| Formula | Symmetry | Functional | Result |
|---|---|---|---|
| hexagonal Ti4GeB2N2 | P-6m2 | r²SCAN | phonon-limited resistivity at 300 K along the best direction in r2SCAN 19.25 μΩ cm; ratio of the highest to the lowest resistivity by direction in r2SCAN 1.38; phonon-limited resistivity at 77 K by Ziman's formula in r2SCAN 1.52 μΩ cm; rise of the phonon-limited resistivity with temperature at 300 K 0.461 % per K; Drude lifetime of the electrons at 300 K in r2SCAN 9.1 fs; plasma energy in r2SCAN 5.03 eV |
| orthorhombic TbAlB4 | Pbam | r²SCAN | phonon-limited resistivity at 300 K along the best direction in r2SCAN 7.25 μΩ cm |